Calculated properties

At the rVV10 level, tetragonal Mg₃LaZr₂ (space group P4/mmm) shows an enthalpy of formation of 0.06 eV per atom.
At the RPA@PBEsol level, monoclinic Sn₂NbTe₄ (space group C2/m) (remark: doubtful: it includes the strain energy of another functional's geometry) shows an enthalpy of formation of -0.21 eV per atom.
At the PET-OMat-S (machine-learned potential) level, Hf2Cu2SnSiAs2 (space group P-4m2) shows an enthalpy of formation of -0.40 eV per atom.
At the DFT-PBEsol level, MgHfPd2 (space group Fm-3m) shows an enthalpy of formation of -0.71 eV per atom.
At the DFT-HSE06 level, monoclinic Ti₂VMoC₄ (space group C2/m) shows an enthalpy of formation of -0.67 eV per atom.
At the DFT-r2SCAN level, monoclinic CaTl₂I₄ (space group C2/m) shows an enthalpy of formation of -1.35 eV per atom.
According to DFT-PBEsol, Rh2Pt4In7Sn (space group Pm) has an enthalpy of formation of -0.34 eV per atom.
At the MACE-MPA-0 (machine-learned potential) level, orthorhombic Cu₂SnS₂Te (space group Imm2) shows an enthalpy of formation of -0.26 eV per atom.
According to vdW-DF-cx, hexagonal Ir₂BC (space group P6̄m2) (remark: doubtful: it includes the strain energy of another functional's geometry) has an enthalpy of formation of 0.44 eV per atom.
At the DFT (LDA) level, Ti4AgAl5 (space group P4/mmm) (remark: doubtful: it includes the strain energy of another functional's geometry) shows an enthalpy of formation of -0.37 eV per atom.
At the r2SCAN+D3(BJ)-ATM level, C12H4F4Cl2Se2 (space group P-1) shows an enthalpy of formation of -0.32 eV per atom.
At the TM level, tetragonal V₃Ta₂Al (space group P4/mmm) shows an enthalpy of formation of -0.08 eV per atom.
At the DFT-PBEsol level, monoclinic Hf₂TiWC₄ (space group C2/m) shows an enthalpy of formation of -0.77 eV per atom.
According to DFT-PBEsol, rhombohedral FeCuSbAsSe₆ (space group R3) has an enthalpy of formation of -0.12 eV per atom.
According to DFT-r2SCAN, tetragonal HfRhPtZn (space group I4̄m2) has an enthalpy of formation of -0.96 eV per atom.
At the DFT-PBEsol level, layered perovskite potassium tetrafluoromanganate(II) shows an enthalpy of formation of -2.54 eV per atom.
According to DFT-r2SCAN, rhombohedral Ga₆O (space group R3̄m) has an enthalpy of formation of -0.37 eV per atom.
At the MACE-MPA-0 (machine-learned potential) level, monoclinic MnRuBr₆ (space group C2/m) (remark: doubtful: it includes the strain energy of another functional's geometry) shows an enthalpy of formation of -0.59 eV per atom.
At the PET-OMAD-S (machine-learned potential) level, CdMg3Zn4Se8 (space group P3m1) shows an enthalpy of formation of -0.85 eV per atom.
According to DFT-HSE06, rhombohedral MnRuPtGa (space group R3m) (remark: doubtful: it includes the strain energy of another functional's geometry) has an enthalpy of formation of -0.61 eV per atom.
At the DFT-PBEsol level, tetragonal BaAu₂AlSn (space group P4/nmm) shows an enthalpy of formation of -0.64 eV per atom.
At the DFT-PBEsol level, cubic TiBi (space group P2₁3) shows an enthalpy of formation of -0.22 eV per atom.
According to DFT-HSE06, SrPtO3 (space group P6322) has an enthalpy of formation of -1.58 eV per atom.
According to DFT-r2SCAN, hexagonal CoCu₇ (space group P6̄m2) has an enthalpy of formation of 0.29 eV per atom.
At the DFT-PBEsol level, orthorhombic NbIr₂Co (space group Amm2) shows an enthalpy of formation of -0.48 eV per atom.
At the DFT-HSE06 level, hexagonal IrSb (space group P6₃/mmc) (remark: doubtful: it includes the strain energy of another functional's geometry) shows an enthalpy of formation of -0.34 eV per atom.
At the DFT-HSE06 level, YGeNO2 (space group I212121) shows an enthalpy of formation of -1.92 eV per atom.
At the DFT-PBEsol level, tetragonal CuIn₂BiSe₂ (space group I4̄m2) shows an enthalpy of formation of -0.18 eV per atom.
According to DFT-PBEsol, monoclinic HfTiZr₂Co₂Si₆ (space group Cm) has an enthalpy of formation of -0.47 eV per atom.
At the MACE-MPA-0 (machine-learned potential) level, monoclinic Ti₂Pd₇ (space group C2/m) shows an enthalpy of formation of -0.34 eV per atom.
At the SCAN+rVV10 level, Au5Zn4Al (space group P4/mmm) (remark: doubtful: it includes the strain energy of another functional's geometry) shows an enthalpy of formation of -0.31 eV per atom.
At the DFT-HSE06 level, tetragonal AgIn₂AsS₂ (space group I4̄m2) (remark: doubtful: it includes the strain energy of another functional's geometry) shows an enthalpy of formation of -0.46 eV per atom.